Computed values

crystal, space group, functional, lifetime of electrons at 2 eV by G0W0 [fs], inelastic mean free path of electrons at 2 eV by G0W0 [nm], inelastic mean free path of electrons at 5 eV by G0W0 [nm], lifetime of holes at 2 eV by G0W0 [fs], inelastic mean free path of holes at 2 eV by G0W0 [nm]
Ta2Ge, Pnma, G₀W₀@r2SCAN, 11.3, 4.0, 0.7, 12.7, 2.8